r²SCAN ΔSCF on r²SCAN+rVV10 geometries predicts that an O atom (bonded to H and C, and to Ga of the surface; donating an H bond to O) of intact adsorbed iPrOH on am-InGaZnO4 with a surface OH concentration of 6.9 per nm² (θ = 0.86 nm⁻²) (remark: its lab check passed, but had no case like this; one small patch, and a learned potential made the glass; the surface is metastable, as it has a lower form) has an O 1s core-level binding energy (CLBE, from the surface's pre-adsorption vacuum level, aligned to one measured peak) of 537.85 eV, an O 1s BE shift from the substrate signal of 3.30 eV, an O 1s CLS in the initial-state approximation, relative to the substrate peak of 1.76 eV and an O 1s final-state shift vs. the substrate line of 1.54 eV.